Calculated properties

According to r²SCAN, Ag3ScF6 (P6322) has a conduction-band density-of-states effective mass of 0.60 mₑ, a 300 K effective density of conduction-band states NC of 1.2e+19 cm^-3, a gap to the next-higher conduction band of 0.81 eV, an effective mass of holes of 35 mₑ, a valence-band density-of-states effective mass of 31 mₑ and an effective valence band density of states (300 K) of 4.3e+21 cm^-3.
At the r²SCAN level, Ba2CmF8 (C2/m) shows a conduction-band density-of-states effective mass of 5.1 mₑ, a 300 K effective density of conduction-band states NC of 2.9e+20 cm^-3, an energy separation to the opposite-spin conduction band minimum of 2.92 eV, an effective mass of holes of 8.9 mₑ, a valence-band density-of-states effective mass of 4.8 mₑ and an effective valence band density of states (300 K) of 2.7e+20 cm^-3.
According to r²SCAN+rVV10, TeO2F2 (P4/mmm) has a conduction-band density-of-states effective mass of 0.54 mₑ, a 300 K effective density of conduction-band states NC of 9.9e+18 cm^-3, an effective mass of holes of 1.2 mₑ, a valence-band density-of-states effective mass of 3.0 mₑ, an effective valence band density of states (300 K) of 1.3e+20 cm^-3 and a splitting of the top two valence bands of 1.12 eV.
At the r²SCAN level, Y2GaSbO7 (Imma) shows a conduction-band density-of-states effective mass of 0.39 mₑ, a 300 K effective density of conduction-band states NC of 6.2e+18 cm^-3, a gap to the next-higher conduction band of 1.32 eV, an effective mass of holes of 1.6 mₑ, a valence-band density-of-states effective mass of 2.1 mₑ and an effective valence band density of states (300 K) of 7.6e+19 cm^-3.
According to r²SCAN, BaGaAlO4 (C2) has a conduction-band density-of-states effective mass of 0.43 mₑ, a 300 K effective density of conduction-band states NC of 7.1e+18 cm^-3, a gap to the next-higher conduction band of 1.89 eV, an effective mass of holes of 3.5 mₑ, a valence-band density-of-states effective mass of 3.9 mₑ and an effective valence band density of states (300 K) of 2e+20 cm^-3.
According to r²SCAN, SrGaF5 (C2/c) has a conduction-band density-of-states effective mass of 0.58 mₑ, a 300 K effective density of conduction-band states NC of 1.1e+19 cm^-3, a gap to the next-higher conduction band of 2.73 eV, an effective mass of holes of 16 mₑ, a valence-band density-of-states effective mass of 15 mₑ and an effective valence band density of states (300 K) of 1.4e+21 cm^-3.
At the r²SCAN level, MoO3 (molybdic anhydride) (P6/mmm) shows a conduction-band density-of-states effective mass of 0.70 mₑ, a 300 K effective density of conduction-band states NC of 1.5e+19 cm^-3, a gap to the next-higher conduction band of 0.06 eV, an effective mass of holes of 2.0 mₑ, a valence-band density-of-states effective mass of 6.3 mₑ and an effective valence band density of states (300 K) of 4e+20 cm^-3.
According to r²SCAN, Rb8Ga5H15 (Fd-3) has a conduction-band density-of-states effective mass of 4.6 mₑ, a 300 K effective density of conduction-band states NC of 2.5e+20 cm^-3, a gap to the next-higher conduction band of 0.00 eV, an effective mass of holes of 11 mₑ, a valence-band density-of-states effective mass of 14 mₑ and an effective valence band density of states (300 K) of 1.3e+21 cm^-3.
At the r²SCAN+U+rVV10 level, RbCu2MnCl8 (P-1) shows a conduction-band density-of-states effective mass of 5.7 mₑ, a 300 K effective density of conduction-band states NC of 3.4e+20 cm^-3, a CB1–CB2 separation within the CBM spin channel of 0.10 eV, an effective mass of holes of 4.0 mₑ, a valence-band density-of-states effective mass of 6.5 mₑ and an effective valence band density of states (300 K) of 4.2e+20 cm^-3.
According to r²SCAN, Cs3Rb3ZnF8 (R-3m) has a conduction-band density-of-states effective mass of 0.61 mₑ, a 300 K effective density of conduction-band states NC of 1.2e+19 cm^-3, a gap to the next-higher conduction band of 1.94 eV, an effective mass of holes of 50 mₑ, a valence-band density-of-states effective mass of 35 mₑ and an effective valence band density of states (300 K) of 5.1e+21 cm^-3.
According to r²SCAN+rVV10, Fr3Cl2F (P-3m1) has a conduction-band density-of-states effective mass of 0.35 mₑ, a 300 K effective density of conduction-band states NC of 5.1e+18 cm^-3, a gap to the next-higher conduction band of 1.19 eV, an effective mass of holes of 4.3 mₑ, a valence-band density-of-states effective mass of 13 mₑ and an effective valence band density of states (300 K) of 1.2e+21 cm^-3.
At the r²SCAN+U level, Cu2NiTi3(PO4)6 (P1) shows a conduction-band density-of-states effective mass of 5.7 mₑ, a 300 K effective density of conduction-band states NC of 3.4e+20 cm^-3, a CB1–CB2 separation within the CBM spin channel of 0.31 eV, an energy separation to the opposite-spin conduction band minimum of 1.94 eV, an effective mass of holes of 12 mₑ and a valence-band density-of-states effective mass of 5.3 mₑ.
At the r²SCAN level, CaB12H12 (calcium closo-dodecaborate) (C2/c) shows a conduction-band density-of-states effective mass of 0.70 mₑ, a 300 K effective density of conduction-band states NC of 1.5e+19 cm^-3, a gap to the next-higher conduction band of 0.32 eV, an effective mass of holes of 5.6 mₑ, a valence-band density-of-states effective mass of 7.8 mₑ and an effective valence band density of states (300 K) of 5.5e+20 cm^-3.
According to r²SCAN+rVV10, Cs2Mo2O7 (dicesium dimolybdate) (C2/m) has a conduction-band density-of-states effective mass of 4.9 mₑ, a 300 K effective density of conduction-band states NC of 2.7e+20 cm^-3, a gap to the next-higher conduction band of 0.05 eV, an effective mass of holes of 4.3 mₑ, a valence-band density-of-states effective mass of 6.6 mₑ and an effective valence band density of states (300 K) of 4.3e+20 cm^-3.
At the r²SCAN level, Sc2S3 (discandium trisulfide) (R-3) shows a conduction-band density-of-states effective mass of 6.5 mₑ, a 300 K effective density of conduction-band states NC of 4.2e+20 cm^-3, a gap to the next-higher conduction band of 0.28 eV, an effective mass of holes of 0.68 mₑ, a valence-band density-of-states effective mass of 1.3 mₑ and an effective valence band density of states (300 K) of 3.8e+19 cm^-3.
At the r²SCAN level, BiRhS (P213) shows a conduction-band density-of-states effective mass of 2.8 mₑ, a 300 K effective density of conduction-band states NC of 1.2e+20 cm^-3, a gap to the next-higher conduction band of 0.00 eV, an effective mass of holes of 0.44 mₑ, a valence-band density-of-states effective mass of 2.2 mₑ and an effective valence band density of states (300 K) of 8.4e+19 cm^-3.